Simulation summary

PBE0-D3(BJ) gives the gas-phase reaction Y(nPr)Cl2 → YCl2 + nPr a r(Y-C), leaving ligand, reactant geometry of 2.287 Å, a total Wiberg-Mayer bond order to the dissociating ligand of 0.78, a relaxed bond stiffness (inverse compliance) of the bond being cleaved of 168 N/m, a Bader charge of the leaving ligand in the reactant of -0.57 e and a vertical electronic dissociation energy (unrelaxed fragments) of 314 kJ/mol.
PBE0-D3(BJ) gives the gas-phase reaction YCl3(C2H4) → YCl3 + C2H4 a r(Y-C), leaving ligand, reactant geometry of 2.846 Å, a total Wiberg-Mayer bond order to the dissociating ligand of 0.30, a Bader charge of the leaving ligand in the reactant of 0.06 e and a vertical electronic dissociation energy (unrelaxed fragments) of 84 kJ/mol.